Computed values

RuPd3SiGe3 (Pm, monoclinic) was studied in LDA (remark: doubtful: it includes the strain energy of another functional's geometry), where its RuPd3Ge4–RuPd3Si4 mixing energy (Pm endmembers as reference) equals 8.308 meV atom⁻¹.